DFT results

NaZn2AlS4 (I-42m); LDA; calculated band gap E$_g$ 2.2 eV